Relaxed structures from a DFT study of an ordered monolayer of the thiol C12H23F3S (R-SH → RS* + H*, R = 12,12,12-trifluorododecyl, H* on a surface anion) on bare GaN(10-10)

They can include metastable forms, forms that only their symmetry keeps from distorting, and reference structures, such as a clean host or a free molecule. Many lattices were held, and may come from another functional. Learned potentials proposed many of the starting structures, and made any amorphous part.

A slab (24 C, 6 F, 40 Ga, 46 H, 40 N and 2 S atoms), relaxed in rev-vdW-DF2 with the first 40 atoms held:
158
Lattice="-13.6372 -1.5158 0 -0.3234 -6.0632 0 0 0 48" pbc="T T F"
N -5.444 -6.62 1
N -13.497 -5.104 1
N -2.652 -5.104 1
N -10.705 -3.588 1
N -7.912 -2.072 1
Ga -12.642 -6.679 1.248
Ga -9.85 -5.163 1.248
Ga -7.057 -3.647 1.248
Ga -4.265 -2.131 1.248
Ga -1.473 -0.616 1.248
Ga -4.343 -5.317 1.797
Ga -12.396 -3.802 1.797
Ga -1.551 -3.802 1.797
Ga -9.604 -2.286 1.797
Ga -6.812 -0.77 1.797
N -10.855 -6.64 1.881
N -8.063 -5.125 1.881
N -5.271 -3.609 1.881
N -13.324 -2.093 1.881
N -2.479 -2.093 1.881
N -4.051 -5.856 3.729
N -12.104 -4.341 3.729
N -1.259 -4.341 3.729
N -9.312 -2.825 3.729
N -6.519 -1.309 3.729
Ga -11.179 -6.043 3.779
Ga -0.334 -6.043 3.779
Ga -8.387 -4.527 3.779
Ga -5.595 -3.012 3.779
Ga -2.803 -1.496 3.779
N -12.261 -7.38 4.649
Ga -5.745 -6.065 4.622
N -9.469 -5.864 4.649
Ga -2.953 -4.549 4.622
N -6.677 -4.348 4.649
Ga -11.006 -3.033 4.622
Ga -0.161 -3.033 4.622
N -3.885 -2.832 4.649
Ga -8.214 -1.517 4.622
N -1.093 -1.316 4.649
Ga -12.567 -6.811 6.511
N -5.442 -6.63 6.485
Ga -9.767 -5.312 6.521
N -13.496 -5.094 6.492
N -2.657 -5.099 6.51
Ga -6.988 -3.778 6.51
N -10.697 -3.592 6.49
Ga -4.182 -2.284 6.527
N -7.926 -2.064 6.499
Ga -1.398 -0.754 6.525
Ga -7.138 -6.807 7.399
N -10.876 -6.626 7.434
Ga -4.371 -5.322 7.422
N -8.068 -5.088 7.443
Ga -12.394 -3.77 7.399
Ga -1.562 -3.762 7.396
N -5.296 -3.603 7.428
Ga -9.626 -2.278 7.428
N -13.327 -2.055 7.439
N -2.49 -2.058 7.446
N -6.501 -1.327 9.249
Ga -11.134 -6.042 9.305
N -4.076 -5.891 9.311
Ga -8.404 -4.564 9.333
N -1.221 -4.353 9.319
N -12.08 -4.341 9.25
Ga -5.551 -3.026 9.301
N -9.326 -2.847 9.333
Ga -0.021 -0.024 9.324
Ga -2.786 -1.521 9.4
Ga -3.027 -4.439 9.943
Ga -0.195 -2.871 10.002
Ga -8.265 -1.384 9.966
N -12.243 -7.381 10.18
N -9.473 -5.863 10.19
N -6.662 -4.367 10.189
N -3.886 -2.851 10.167
N -1.09 -1.29 10.227
Ga -5.762 -6.115 10.297
Ga -11.022 -3.061 10.303
H -12.408 -7.064 11.146
H -6.824 -4.051 11.157
H -4.344 -4.338 12.284
S -11.251 -3.9 12.383
S -5.539 -0.943 12.36
H -9.926 -1.106 12.57
H -2.853 -2.5 13.12
H -12.274 -1.797 13.132
H -3.556 -5.551 13.325
H -6.56 -4.847 13.28
C -4.38 -4.813 13.284
C -5.714 -5.535 13.443
C -11.416 -2.414 13.455
C -10.126 -1.6 13.542
H -8.984 -5.347 13.714
H -9.283 -2.294 13.72
C -2.862 -2.948 14.133
H -1.272 -0.616 14.099
H -2.004 -3.65 14.181
C -4.168 -3.719 14.328
H -5.012 -3.006 14.281
H -11.684 -2.818 14.447
H -11.315 -5.901 14.46
H -5.821 -5.925 14.47
C -10.475 -6.597 14.64
C -9.167 -5.805 14.705
H -8.328 -6.506 14.884
H -7.657 -3.471 14.852
H -3.536 -1.142 15.094
C -1.376 -1.077 15.102
C -2.691 -1.853 15.182
H -0.526 -1.781 15.201
H -13.835 -6.237 15.251
H -4.19 -4.164 15.342
H -10.669 -7.079 15.617
H -10.004 -4.017 15.594
C -9.166 -4.716 15.78
C -7.857 -3.928 15.842
H -6.348 -1.58 15.948
H -7.018 -4.628 16.021
H -2.477 -5.379 16.082
C -1.618 -6.068 16.189
C -0.323 -5.257 16.212
H -2.782 -2.298 16.192
H -13.095 -7.455 16.297
H -12.43 -4.447 16.538
H -8.661 -2.128 16.743
H -9.369 -5.17 16.77
C -7.826 -2.833 16.909
C -6.504 -2.064 16.932
H -5.227 -5.863 17.089
H -5.663 -2.772 17.05
H -1.433 -0.489 17.177
H -1.151 -3.557 17.259
C -0.3 -4.256 17.368
C -12.638 -4.975 17.487
H -11.792 -5.661 17.661
F -11.085 -2.47 17.724
H -7.584 -6.345 17.902
H -8.013 -3.282 17.904
C -6.437 -1.008 18.035
C -5.422 -6.33 18.072
F -3.732 -3.914 18.085
H -4.28 -0.986 18.248
H -0.478 -4.796 18.318
H -13.539 -3.235 18.446
C -12.728 -3.96 18.63
C -11.471 -3.164 18.849
H -6.186 -4.494 18.97
H -6.611 -1.491 19.016
C -5.407 -5.252 19.158
F -10.404 -3.947 19.203
C -4.096 -4.519 19.266
F -3.059 -5.343 19.612
H -12.953 -4.467 19.584
F -11.619 -2.229 19.84
H -5.607 -5.692 20.149
F -4.141 -3.522 20.207
